Calculated properties

an O vacancy near the interface of HfO2/SiO2 on Si(001), 0.3 Å into the Si from interface 1, the upper (001) face of Si against SiO2, total charge 0, reaction: among the atoms of Si-Si + HCl, a step that breaks Si-Si, Hf-Cl and O-H and forms Si-H, Si-Cl and Si-H by DFT (r2SCAN) (remark: one path at one site in one model; an end point may not be fully relaxed; the path dips below its end; not checked against measurements) → energy of the final state relative to the neutral site alone and HCl in the gas 0.01 eV
regular carbon-carbon bond close to the polar-face 4H-SiC/SiO2 interface in model 4, 1.1 Å into the 4H-SiC from interface 1, the Si face, (0001), of 4H-SiC against SiO2, total charge 0, reaction: C-C + HCl → C-Cl + H-C by DFT (r2SCAN) (remark: one path at one site in one model; the end is hardly a minimum; not checked against measurements) → energy of the final state relative to the neutral site alone and HCl in the gas 5.30 eV
regular homopolar Si-Si bond near the SiO2/Si(001) interface, 0.2 Å into the amorphous SiO2 from interface 2, total charge 0, reaction: Si-Si + HCl → Si-Cl + H-Si by hybrid DFT (HSE06) (remark: one path at one site in one model; an end point may not be fully relaxed; the path dips below its end; not checked against measurements) → energy of the final state relative to the neutral site alone and HCl in the gas 2.23 eV